Within r2SCAN-L, Zr3Ti3Sn2 (P-6m2, #187) is found to have a D(E) averaged from about 0.2 eV below to about 0.2 eV above EF of 1.004 states/eV per atom.

Within HSEsol, FeNiPt2 (P-1, #2) is found to have a D(E) averaged from about 0.2 eV below to about 0.2 eV above EF of 0.311 states/eV per atom, a spin polarisation near the Fermi level of -17.99 % and a largest on-site spin moment of 3.603 μ_B.

NbO (Pm-3m) was studied in DFT-HSE06, where its D(E) averaged from about 0.2 eV below to about 0.2 eV above EF equals 0.236 states/eV per atom.

TiTa2Si2 (P4/mbm, #127) was studied in DFT (LDA), where its D(E) averaged from about 0.2 eV below to about 0.2 eV above EF equals 0.300 states/eV per atom.